First-principles data

Compound; Case; Theory; Remark; Molecular adsorption energy (negative if bound) [eV]
a-SiO2 with an OH site density of 4.1 sites/nm²; "H2 adsorbed on a full inhibitor layer of bis(dimethylamino)dimethylsilane (bound by SiMe2(NMe2)2 + H* → SiC4H12N* + C2H7N; 2.1 per nm²), simulation cell cross-section 1.45 nm²"; rev-vdW-DF2//r²SCAN+rVV10; "r2SCAN+rVV10 missed its lab check on layers' densities and losses; one patch of a glass that a learned potential made; the slab has a lower form"; -0.07
clean Mo(110) surface; "bis(acetylacetonato)dioxomolybdenum adsorbed on a full inhibitor layer of butanethiol (bound by BuSH → C4H9S* + ½ H2; 5.9 per nm²), simulation cell cross-section 1.54 nm²"; r²SCAN+rVV10; not checked against measurements; -0.81